Computed values

HfSi3O8 in P3m1, at the lattice parameters of GeSi3O8; HSE06@PBE; calculated E_gap: 6.26 eV
Ti5C2N3 in I4/mmm, +1% biaxial strain in the (110) plane; revTPSS; calculated E_gap: 0.00 eV